First-principles data

O vacancy near the interface of SiO2 on the polar faces of GaN, interface 1, GaN (0001) (Ga face)/amorphous SiO2, d = 3.6 Å into the SiO2, site bonded to 2 Si atoms; HISS (remark: one site in one model; shallow levels aren't counted; a nearby site is lower; a lower state of another sort isn't counted); thermodynamically stable charge state for E_F at the GaN valence band maximum 2 e; stable defect charge state at E_F = E_C of GaN 0.00 e
an N vacancy near the interface of Si3N4 on the polar faces of GaN, 3.3 Å into the GaN from interface 2, the N face, (000-1), of GaN against Si3N4, at a site bonded to 4 Ga; TASK (remark: one site in one model; shallow levels aren't counted); thermodynamically stable charge state for E_F at the GaN valence band maximum 3 e; stable defect charge state at E_F = E_C of GaN -1 e
an O vacancy near the interface of Al2O3 on GaN(0001), 3.1 Å into the amorphous Al2O3 from interface 1, the Ga face, (0001), of GaN against Al2O3, at a site bonded to 3 Al; HISS (remark: one site in one model; shallow levels aren't counted; a lower structure may be missing); thermodynamically stable charge state for E_F at the GaN valence band maximum 2 e; stable defect charge state at E_F = E_C of GaN 0.00 e
N vacancy in the interfacial region of pseudomorphic Al0.25Ga0.75N on GaN(0001), 6.2 Å into the GaN from interface 2 (N-face (000-1) GaN against Al0.25Ga0.75N), site bonded to 4 Ga; HSE06 (remark: one site in one model; shallow levels aren't counted); thermodynamically stable charge state for E_F at the GaN valence band maximum 3 e; stable defect charge state at E_F = E_C of GaN -1 e